formula	symmetry	system	method	remark	result
ReO3-type tungstia	-	-	DFT-r2SCAN	without LO-TO splitting	top optical phonon 588 cm-1
monoclinic GaAlSc₄N₆	C2	-	DFT-r2SCAN	-	volume 10.6 Å³/atom
monoclinic ordered Hf₀.₂₅Ti₀.₇₅O₂	P2	-	WC	-	computed smallest direct gap 2.788 eV
FeSi-type cobalt monosilicide	-	+1.5% equibiaxial strain in (001)	GFN1-xTB (tight binding)	-	energy relative to the unstrained cell 5.243 meV/atom; mean in-plane stress, positive in tension 4.709 GPa